Formula  Symmetry  experiment  Method  Incompressibility [GPa]
RhIrO4  Cmmm  -  MACE-MPA-0 (machine-learned potential)  219
orthorhombic ordered Cd$_{0.8}$Zn$_{0.2}$Te  Imm2  -  DFT-PBE  36
ZnTe  -  bulk modulus 51 GPa (cubic ZnS type, mean cation polyhedral modulus, equals crystal's by symmetry)  MACE-MPA-0 (machine-learned potential)  46
orthorhombic RuC$_2$  Pmmn  -  DFT-PBEsol  194